DFT results

DFT (r2SCAN) run on orthorhombic HfAl2O5 (#63) finished: average atomic basin volume of aluminum from Bader analysis = 3.3 Å^3, average atomic basin volume of hafnium from Bader analysis = 10.4 Å^3, average atomic basin volume of oxygen from Bader analysis = 14.3 Å^3
r2SCAN+rVV10 run on monoclinic Hg2AgTl2Br8 (#12) finished: average atomic basin volume of thallium from Bader analysis = 30.2 Å^3, average atomic basin volume of silver from Bader analysis = 18.8 Å^3, average atomic basin volume of mercury from Bader analysis = 24.0 Å^3, average atomic basin volume of bromine from Bader analysis = 33.1 Å^3
DFT (r2SCAN) run on L21 VFe2Si finished: average atomic basin volume of iron from Bader analysis = 11.4 Å^3, average atomic basin volume of vanadium from Bader analysis = 9.0 Å^3, average atomic basin volume of silicon from Bader analysis = 12.6 Å^3
DFT (r2SCAN) run on orthorhombic CoSbS3 (#62) finished: average atomic basin volume of cobalt from Bader analysis = 9.5 Å^3, average atomic basin volume of antimony from Bader analysis = 20.8 Å^3, average atomic basin volume of sulfur from Bader analysis = 21.4 Å^3
DFT (r2SCAN) run on NaLiGa2Si4O12 (C2) finished: average atomic basin volume of sodium from Bader analysis = 7.5 Å^3, average atomic basin volume of lithium from Bader analysis = 3.6 Å^3, average atomic basin volume of gallium from Bader analysis = 6.9 Å^3, average atomic basin volume of silicon from Bader analysis = 2.7 Å^3, average atomic basin volume of oxygen from Bader analysis = 14.2 Å^3
r2SCAN+rVV10 run on monoclinic C10H16CuIN4S2 (#15) finished: average atomic basin volume of nitrogen from Bader analysis = 10.8 Å^3, average atomic basin volume of hydrogen from Bader analysis = 6.4 Å^3, average atomic basin volume of copper from Bader analysis = 17.5 Å^3, average atomic basin volume of carbon from Bader analysis = 9.5 Å^3, average atomic basin volume of sulfur from Bader analysis = 28.7 Å^3, average atomic basin volume of iodine from Bader analysis = 52.6 Å^3
r2SCAN+rVV10 run on triclinic C28H28O2P2 (#2) finished: average atomic basin volume of carbon from Bader analysis = 11.3 Å^3, average atomic basin volume of hydrogen from Bader analysis = 6.4 Å^3, average atomic basin volume of phosphorus from Bader analysis = 5.0 Å^3, average atomic basin volume of oxygen from Bader analysis = 20.3 Å^3
DFT (r2SCAN) run on Ca2Pt3InAl4 (P-4m2) finished: average atomic basin volume of calcium from Bader analysis = 13.9 Å^3, average atomic basin volume of platinum from Bader analysis = 35.5 Å^3, average atomic basin volume of indium from Bader analysis = 25.1 Å^3, average atomic basin volume of aluminum from Bader analysis = 9.1 Å^3